First-principles data

DFT-HSE06 gives rhombohedral scandium nitride Sc$_3$N$_2$ [R$\bar{3}$m] a density of states N(E) averaged over approximately E$_F$ ± 0.2 eV of 0.456 states/eV per atom. TASK gives monoclinic GeHfN$_4$Sn$_2$ [Cm] ([010] axis strained uniaxially by +1%) a calculated minimum direct band gap of 2.443 eV.